DFT results

crystal & space group & case & method & remark & mean outward displacement of first-shell atoms from the defect site [Å] & max. displacement of host atoms [Å] \\
\hline
Nb5Te & Cmmm & neutral Te vacancy (VTe), 24 atoms per supercell & r2SCAN & - & -0.051 & 0.144 \\
La2MnAu3Ge4 & P-4m2 & neutral Au-on-Ge antisite (AuGe) (site 2 of 3), 30 atoms per supercell & r2SCAN & - & 0.162 & 0.169 \\
HfFeIr2Co2Ga2 & P-4m2 & neutral Hf-on-Ir antisite (HfIr), 32 atoms per supercell & PBEsol & - & 0.040 & 0.178 \\
Ru4Ir & R-3m & neutral Ir vacancy, 35-atom cell & r2SCAN & - & -0.019 & 0.037 \\
Zr8Ga4CN3 & P-3m1 & neutral Ga vacancy (VGa) (site 2 of 2), 48 atoms per supercell & r2SCAN & - & -0.020 & 0.098 \\
6H-Ba3CaRu2O9 & - & neutral O vacancy (VO) (next to 2 Ru), 30 atoms per supercell & r2SCAN & not the ground state & -0.024 & 0.262 \\
HfPd4In3 & I4/mmm & neutral Pd vacancy (VPd), 32 atoms per supercell & r2SCAN & - & -0.037 & 0.100 \\
WMo2Ru5 & Fmm2 & neutral Mo-on-W antisite (MoW), 32 atoms per supercell & r2SCAN & - & 0.000 & 0.008 \\
In4NP3 & Pmm2 & neutral N-on-P antisite (site 2 of 2), 32-atom cell & r2SCAN & - & -0.297 & 0.315 \\
Ca2Ag5Zn2 & P4/mmm & neutral Zn-on-Ca antisite (12-fold site), 36-atom cell & r2SCAN & - & -0.131 & 0.134 \\
MgLaSn6 & P4/mmm & neutral La vacancy (VLa), 32 atoms per supercell & r2SCAN & - & -0.121 & 0.146 \\
Sc4NiCu3 & P4/mmm & neutral Ni vacancy (VNi), 32 atoms per supercell & r2SCAN & - & -0.020 & 0.165 \\
YPd5Ga & P4/mmm & neutral Y vacancy (VY), 28 atoms per supercell & r2SCAN & - & -0.080 & 0.091 \\
Ca2PtSi & R3m & neutral Si vacancy (VSi), 28 atoms per supercell & r2SCAN & - & 0.182 & 0.183 \\
ordered Ge3.5Si1.5C2 & Cm & neutral Ge vacancy (VGe) (site 5 of 7), 42 atoms per supercell & r2SCAN & - & -0.354 & 0.420 \\
ZnN6 & C2 & neutral N vacancy (site 6 of 8), 42-atom cell & HSE06 & - & -0.552 & 1.215 \\
Mg3Y3PtSi2 & P-62m & neutral Y-on-Mg antisite (YMg), 27 atoms per supercell & r2SCAN & - & 0.053 & 0.089 \\
Ti10Ge3Si3 & Amm2 & neutral Si vacancy (site 2 of 2), 32-atom cell & r2SCAN & - & -0.001 & 0.098 \\
RbK3Cu2As2 & Pm & neutral Rb vacancy (VRb), 32 atoms per supercell & r2SCAN & - & -0.088 & 0.644 \\
Y6Zn5Al & Cmmm & neutral Al-on-Y antisite (AlY) (next to 1 Al and 7 Zn), 36 atoms per supercell & r2SCAN & - & -0.106 & 0.197 \\
Hf3SiO8 & P-43m & neutral O vacancy (VO) (4-fold site), 48 atoms per supercell & HSE06 & - & -0.182 & 0.182 \\
SbTeBr & C2/m & neutral Te-on-Br antisite (TeBr), 36 atoms per supercell & r2SCAN+D3(BJ) & - & -0.131 & 0.160 \\
Nb2W2S5Se3 & Cm & neutral Se vacancy (VSe) (site 3 of 3), 24 atoms per supercell & r2SCAN+rVV10 & - & -0.052 & 0.075 \\
CoTeBr & Cm & neutral Te vacancy, 36-atom cell & r2SCAN+rVV10 & doubtful & 0.103 & 0.165 \\